Calculations on a surface Hf atom (bonded to 4 O and 2 F, and to Br of the adsorbate; 1.1 Å below the adsorbate-free surface's top heavy atom) beside intact adsorbed HBr on (001) facet of monoclinic-phase HfO2, fluorinated to 7.6 bridging F per nm² (coverage 0.95 per nm²) with r2SCAN on r2SCAN+rVV10 geometries (remark: one of several forms of this termination; the surface is metastable, as it has a lower form; at best metastable, as a reacted form is lower) yield a Q_Bader of Hf (ground state) of 2.64 e and a Bader charge on core-ionised Hf, counting the hole's positive charge of 2.79 e.